DFT results

crystal & symmetry & system & functional & remark & result \\
\hline
SiO2 & P3121 & α-quartz structure, in tension along [2-1-10], other stresses relaxed & DFT (PBEsol) & the same calculation in r2SCAN missed its lab check; in r2SCAN an instability sets in before the peak; the crystal gives way abruptly & ideal tensile strength σ$_{ideal}$ at the first Cauchy stress maximum 45.2 GPa \\
paratellurite (tellurium dioxide) & - & Cr replacing Te (CrTe) & DD-RSH-CAM & less sure for a partly filled d or f shell; the host's gap may be too wide; this method missed its lab check & ε(0/-) − E$_v$ 0.85 eV; E$_c$ − ε(0/-) 4.08 eV; ε(-/2-) − E$_v$ 3.09 eV; E$_c$ − ε(-/2-) 1.84 eV \\
amorphous Si$_3$N$_4$ surface with 4.3 NH$_2$ nm⁻² and 4.3 NH nm⁻² & - & chlorotrimethylsilane adsorbed, surface cell area 1.16 nm², p = 10 Pa & transition-state theory on HSE06-D3(BJ)//r2SCAN+rVV10 & not checked against measurements; one patch of a glass that a learned potential made; the slab has a lower form & common logarithm of the fraction of sites occupied by the intact molecule at equilibrium at 250 °C, disregarding reactions -6.4 \\
reaction Ru(dmbd)(CO)3* + O* → Ru(CH3C(CH)C(CH2)CH3)(CO)3* + OH* on Ru(10-11) & - & dmbd: 2,3-dimethylbutadiene & RPBE//rev-vdW-DF2 & this method puts whole depositions too far uphill & reaction energy with each species adsorbed separately 0.07 eV \\
slab model of the orthorhombic Pca21 HfO$_2$ (100) surface (free-standing, 5 cation layers) & - & polar axis ∥ c, adsorbate-free & r2SCAN+rVV10 & not checked against measurements & surface energy per unit area (mean of both faces) 2.0 J/m²; ΔE vs. bulk monoclinic (P21/c) 666.4 meV per cation; energy of the parent bulk crystal relative to the bulk monoclinic (P21/c) phase 44.8 meV per cation; unsigned vacuum potential jump ΔV$_{vac}$ between opposite faces 0.01 eV \\
IGZO (InGaZnO$_4$) & P2/m, #10 & Hg replacing Ga (HgGa), cation-ordered cell, M = 0 μB at charge +1, M = 1 μB at charge 0 & HISS & - & configuration coordinate displacement ΔQ for the +1/0 transition 1.79 amu^½ Å; maximum displacement of any atom between the q = +1 and q = 0 geometries 0.15 Å \\
the gas-phase dissociation HCOOMe⁻ (in loosely held pieces) → CH2OCHO + H⁻ & - & parent molecule: methyl formate & ωB97M-V//ωB97X-D3(BJ) & not checked against measurements; the ion is at best metastable & dissociation energy D_0 3.23 eV \\
the Σ77 (645)[11-2] symmetric tilt grain boundary in diamond-cubic Si & - & - & DFT (PBEsol) & not checked against measurements; may depend on the cell's size & grain boundary energy 0.714 J/m² \\
MoI* dissociation to Mo* and I* on the Mo(110) surface & - & - & optB88-vdW//rev-vdW-DF2 & this method puts whole depositions too far uphill & reaction energy with each species adsorbed separately -0.12 eV \\
amorphous In-Zn-O with In:Zn = 1:3 & - & Zn atom (bonded to 4 O; 3.35 Å from the defect) (the higher in coupling of 2 such) at an O vacancy (charge +2; the missing O was bonded to 1 In and 3 Zn; nearest metals Zn at 1.7 Å, In at 2.0 Å, Zn at 2.6 Å, Zn at 3.1 Å and Zn at 3.2 Å) & LAK on r2SCAN geometries & such values missed their lab check; a learned potential made the glass & nuclear quadrupole coupling constant C_Q of ⁶⁷Zn 17.4 MHz \\
dissociation of adsorbed CH$_3$C(CH$_3$)(O)N into adsorbed CH$_3$C(CH$_3$)N and O on Cu(111) & - & - & RPBE//rev-vdW-DF2 & not checked against measurements & reaction energy with each species adsorbed separately -0.75 eV \\
amorphous Al2O3 with 7.2 F per nm² & - & C atom (bonded to O and Co; C-O 1.18 Å, C-Co 1.67 Å) of intact adsorbed CoCp(CO)2, coverage 0.90 per nm² & PBEsol ΔSCF on r2SCAN+rVV10 geometries & not checked against measurements; one small patch, and a learned potential made the glass; the surface is metastable, as it has a lower form; a bond of the surface opens & core-level C 1s binding-energy shift (relative to C bonded to O and Co in gaseous CoCp(CO)2) 0.60 eV \\
SiBrN(CH$_3$)$_2$(ads) → SiN(CH$_3$)$_2$(ads) + Br(ads) on Si-terminated C54-phase TiSi$_2$(111) & - & - & harmonic transition-state theory on r2SCAN+rVV10//rev-vdW-DF2 & the same calculation in rev-vdW-DF2 missed its lab check on barriers & log10 k$_{fwd}$ (s⁻¹) at 200 °C 7.8; log10 k$_{fwd}$ (s⁻¹) at 300 °C 8.9; log10 k$_{fwd}$ (s⁻¹) at 400 °C 9.6; log10 of the reverse rate constant in s⁻¹ at 300 °C, per site at unit coverages 10.1 \\
clean AlN(10$\bar{1}$0) & - & O atom (bonded to H and C; donating an H bond to N) of intact adsorbed HCOOH, coverage 1.08 × 10¹⁴ cm⁻² & PBEsol ΔSCF on r2SCAN+rVV10 geometries & not checked against measurements; at best metastable, as a reacted form is lower & O 1s binding energy shift relative to O bonded to H and C in gas-phase HCOOH -3.93 eV \\
gaseous Si(OMe)3 & - & name: trimethoxosilicon & CCSD(T)//ωB97X-D3(BJ) & not checked against measurements & vertical ionization energy 7.61 eV; adiabatic ionization energy 6.03 eV; electron affinity (vertical) 0.55 eV; adiabatic EA 1.43 eV; vertical electron detachment energy of the anion 2.32 eV \\
thermal ALD of NbSi2 on Si-terminated NbSi2(10-12) from NbF5, then SiHCl3, then H2 & - & doses: 10 Pa for 2 s then 100 Pa for 10 s then 100 Pa for 10 s, with 5 s purges & a mean-field microkinetic model on r2SCAN+rVV10//rev-vdW-DF2 (worse than guessing on published processes) & this model missed its lab check; some by-products' volatility is assumed; saturation is unsure, as dense layers rebuild the surface; self-limited growth, off the film's composition; the amount may depend on the film's assumed reach & net Nb deposition per ALD cycle at 400 °C 0.42 atoms/nm²; net Si deposition per ALD cycle at 400 °C 0.50 atoms/nm² \\
S-substitutional Cr in freestanding ML 2H-MoS$_2$ & - & - & hybrid DFT (HSE06) & may be a broken-symmetry spin state; such sites, shapes and spins missed their lab check & spin magnetic moment per supercell, charge state 0 4 Bohr magnetons; spin magnetic moment per supercell, charge state -1 3 Bohr magnetons \\
wurtzite GaN doped with 33.3% Lu on the cation sites & - & (0001) film, in-plane biaxial strain -2%, a single quasi-random Ga$_{32}$Lu$_{16}$N$_{48}$ configuration & r2SCAN+rVV10 & - & average effective coordination number of Ga 4.0; average bond length of Ga 1.954 Å; average effective coordination number of Lu 4.0; average bond length of Lu 2.152 Å; average effective coordination number of N 3.7; average bond length of N 1.997 Å \\
the gas-phase dissociation AlCl2(dmae) → AlCl(dmae) + Cl & - & dmae: 2-dimethylaminoethoxo & r2SCAN-D4//ωB97X-D3(BJ) & not checked against measurements & bond dissociation energy D_0 5.31 eV \\